ZrTaV₄ [I2₁2₁2₁] by PBEsol+DMFT -> largest paramagnetic-state d-shell local moment at long times 0.291 μ_B, max. instantaneous d moment 1.911 μ_B, m*/m_band 1.196